| Formula | Space group | System | Theory | Calculated gap between filled and empty levels [eV] |
|---|---|---|---|---|
| Ga7P3As2Sb2 | Cm, no. 8 | N_{P} (site 1 of 3), 1/9 substitution | DFT-HSE06 | 0.175 |